DFT results

Ir80Al20 as a non-crystalline solid, melt-and-quench method by r2SCAN on PBEsol geometries (remark: a learned potential made the glass) => approximate relative weight of Ir states in the projected DOS at EF 100 %, approximate relative weight of Al states in the projected DOS at EF 0.0 %
Zr4Al3 as a non-crystalline solid, melt-and-quench method by r2SCAN on PBEsol geometries (remark: a learned potential made the glass) => approximate relative weight of Zr states in the projected DOS at EF 94 %, approximate relative weight of Al states in the projected DOS at EF 6 %
ditantalum nitride (Ta2N) (space group #164), random distribution of Si on the Ta sublattice, c = 6.1/100 per lattice site, or 9% relative to Ta sites only by r2SCAN on PBEsol geometries (remark: many defects may have changed form on relaxing; a cell changed shape, which a film might not allow) => rough proportion of the projected density of states (PDOS) at the Fermi energy due to tantalum 91 %, rough proportion of the projected density of states (PDOS) at the Fermi energy due to nitrogen 7 %, rough proportion of the projected density of states (PDOS) at the Fermi energy due to silicon 2 %
vanadium disilicide (VSi2) (space group #180), random distribution of interstitial oxygen, concentration of 3.2 per 100 host sites by r2SCAN on PBEsol geometries (remark: the interstitials may not be on their most stable site) => rough proportion of the projected density of states (PDOS) at the Fermi energy due to vanadium 93 %, rough proportion of the projected density of states (PDOS) at the Fermi energy due to silicon 7 %, rough proportion of the projected density of states (PDOS) at the Fermi energy due to oxygen 1 %
platinum silicide (PtSi) (space group #62), random distribution of silicon vacancies, c = 12.0/100 per lattice site, or 24% relative to Si sites only by r2SCAN on PBEsol geometries (remark: the perfect host distorts too; a cell changed shape, which a film might not allow) => rough proportion of the projected density of states (PDOS) at the Fermi energy due to silicon 16 %, rough proportion of the projected density of states (PDOS) at the Fermi energy due to platinum 84 %
rhodium aluminide (RhAl) (space group #221), random distribution of interstitial hydrogen, concentration of 6.1 per 100 host sites by r2SCAN on PBEsol geometries => rough proportion of the projected density of states (PDOS) at the Fermi energy due to rhodium 95 %, rough proportion of the projected density of states (PDOS) at the Fermi energy due to aluminum 5 %, rough proportion of the projected density of states (PDOS) at the Fermi energy due to hydrogen 0.0 %
titanium mononitride (TiN) (space group #225), random distribution of Si on the Ti sublattice, c = 12.0/100 per lattice site, or 24% relative to Ti sites only by r2SCAN on PBEsol geometries => rough proportion of the projected density of states (PDOS) at the Fermi energy due to titanium 88 %, rough proportion of the projected density of states (PDOS) at the Fermi energy due to nitrogen 9 %, rough proportion of the projected density of states (PDOS) at the Fermi energy due to silicon 3 %
AlOs (space group #221), antisite mixing between the sublattices, long-range order parameter S = 0.75, with 1 fully ordered and 0 fully disordered by r2SCAN on PBEsol geometries (remark: run without spin, though such a defect may be magnetic) => rough proportion of the projected density of states (PDOS) at the Fermi energy due to aluminum 1 %, rough proportion of the projected density of states (PDOS) at the Fermi energy due to osmium 99 %
tungsten disilicide (WSi2) (space group #139), random distribution of interstitial carbon, concentration of 5.8 per 100 host sites by r2SCAN on PBEsol geometries (remark: the interstitials may not be on their most stable site) => rough proportion of the projected density of states (PDOS) at the Fermi energy due to tungsten 78 %, rough proportion of the projected density of states (PDOS) at the Fermi energy due to silicon 18 %, rough proportion of the projected density of states (PDOS) at the Fermi energy due to carbon 4 %
dimolybdenum nitride (Mo2N) (space group #141), random distribution of molybdenum vacancies, c = 6.2/100 per lattice site, or 9% relative to Mo sites only by r2SCAN on PBEsol geometries (remark: the perfect host distorts too; even the perfect host changes shape in PBEsol, so it may not keep this structure) => rough proportion of the projected density of states (PDOS) at the Fermi energy due to molybdenum 94 %, rough proportion of the projected density of states (PDOS) at the Fermi energy due to nitrogen 6 %
nickel disilicide (NiSi2) (space group #225), random distribution of Ni on the Si sublattice, c = 12.1/100 per lattice site, or 18% relative to Si sites only by r2SCAN on PBEsol geometries => rough proportion of the projected density of states (PDOS) at the Fermi energy due to nickel 83 %, rough proportion of the projected density of states (PDOS) at the Fermi energy due to silicon 17 %
niobium trialuminide (Al3Nb) (space group #139), antisite mixing between the sublattices, D0_22 phase, LRO parameter η = 0.00, 1 = fully ordered, 0 = fully disordered by r2SCAN on PBEsol geometries (remark: a cell changed shape, which a film might not allow) => rough proportion of the projected density of states (PDOS) at the Fermi energy due to aluminum 21 %, rough proportion of the projected density of states (PDOS) at the Fermi energy due to niobium 79 %